Crystal, Symmetry, Case, Method, Remark, Result
2H-AlN, -, "Al-site Zr complexed with a H interstitial defect, charge +1, spin 1/2, about Cs symmetry, nucleus: Al with 4 N at 1.88 to 1.90 Å, 3.92 Å from the atom with the most spin, mean of 2 alike", r2SCAN on HSE06 geometries, "this charge is never the stable one; the sign means little, as η is near 1", quadrupole coupling eQVzz/h of ²⁷Al 1.94 MHz
clean monoclinic HfO2(001) substrate after NF3 adsorption, -, "molecular adsorption, coverage 0.95 nm⁻²", ωB97M-V//r2SCAN+rVV10, "not checked against measurements; the surface is metastable, as it has a lower form; at best metastable, as a reacted form is lower in r2SCAN+rVV10", adsorption energy (negative if bound) -0.38 eV
clean Ir(111), -, "ordered monolayer of the phosphonic acid C11H26NO3P (R-PO(OH)2 → RPO3H* + ½ H2, R = 11-aminoundecyl), 4.49 × 10¹⁴ molecules/cm², 2 per cell", rev-vdW-DF2, not checked against measurements; a thicker slab probably binds a little more strongly, "reaction energy per molecule (from the uncoated surface and the gas, negative if favourable) -2.22 eV; reaction energy per area (from the uncoated surface and the gas, negative if favourable) -10.0 eV/nm²"
ZnInGaO4, "R3m, no. 160", "In-site Ba, ordered model, q = -1, n_def = 1×10²⁰ cm⁻³, T = 300 K, BTE-RTA without phonon-carrier scattering", PBEsol (partly with r2SCAN force constants) + T-matrix and Boltzmann transport, "the same calculation in r2SCAN missed its lab check on dopants that give free carriers; the defect's scattering is probably a little low; the real, disordered material conducts heat much less well", phonon frequency (below which 50% of the heat is carried) 1.6 THz; phonon mean free path (below which 50% of the heat is carried) 130 nm
rutile GeO2, "P4_2/mnm, no. 136", "diffusion of the Sn(Ge)-V(Ge) complex, path: the lowest for long-range travel along one line, charge -4", HSE06 hybrid DFT, a rival form or path lies close; not checked against measurements, migration volume (positive if pressure raises the barrier) 0.4 Å³; slope of the migration barrier with tensile biaxial strain in the (001) plane -6 meV/%; slope of the migration barrier with tensile strain under uniaxial stress along [100] (minimum over orientations) -119 meV/%; slope of the migration barrier with tensile strain under uniaxial stress along [100] (maximum over orientations) 115 meV/%
diffusion of the interstitial C along the coincidence interface of Al3Sc(111) with N-terminated WC-type TaN(0001), -, "1:4 coincidence cell, rotation angle 0°, TaN strained by -1.6% and -1.6%", r2SCAN meta-GGA, this method missed its lab check; an idealized interface, "migration barrier (along [10-1]) 1.25 eV; migration barrier (along [-12-1]) 1.25 eV; migration barrier in the easiest direction minus the bulk's -0.73 eV; migration barrier in the easiest direction minus the bulk's, plus the segregation energy -0.83 eV"
monoclinic HfO2(010) sandwiched between TiN(001) electrodes with an excess of 7.5 O atoms/nm², -, N atom (bonded to 5 Ti at 1.95 to 2.42 Å; 2.9 Å from the defect's centre; 0.3 Å into the electrode from the electrode's outer plane) at O on N's site (0.3 Å into the electrode from the electrode's outer plane) in a stack, r2SCAN ΔSCF, atoms' shifts narrowly missed their lab check; one small model of the interface, core-level N 1s binding-energy shift (relative to the same atom without the defect) 0.21 eV
polar orthorhombic (Pca21) HfO2 with Nd on 6.25% of the cation sites and compensating vacancies on 1.56% of the O sites, -, "(001) film at 0% biaxial strain, one quasi-random Hf30Nd2O63 cell, uniform polarization reversal with the polar and spacer layers swapping roles", HSE06 on r2SCAN+rVV10 geometries, not checked against measurements, switching barrier 41.0 meV per formula unit